Task: estimate the PBEsol on HSE06 geometries result for Mg on Si's site next to interstitial C in 4H-SiC [P63mc] (4H polytype, charge -1, spin 1/2, on the quasi-cubic site of Si, about Cs symmetry, nucleus: Si with 4 C at 1.78 to 1.87 Å, 1.78 Å from the atom with the most spin, mean of 2 alike).
Answer: net spin on the atom (in its Voronoi cell) 0.049 electrons

Task: estimate the HSE06 hybrid DFT result for La on Hf's site in HfO2 [Pca21] (charge +1, spin 1, about C1 symmetry, nucleus: La with 8 O at 2.28 to 3.03 Å, part of the defect, 4.7 Å from the atom with the most spin) (remark: a lower, rearranged state exists; the defect's images may have set the spin's place; the electron may be partly the host's own).
Answer: net spin on the atom (in its Voronoi cell) 0.042 electrons, net s spin on the atom (in its PAW sphere) 0.005 electrons, net p spin on the atom (in its PAW sphere) 0.028 electrons, net d spin on the atom (in its PAW sphere) 0.006 electrons and net f spin on the atom (in its PAW sphere) 0.007 electrons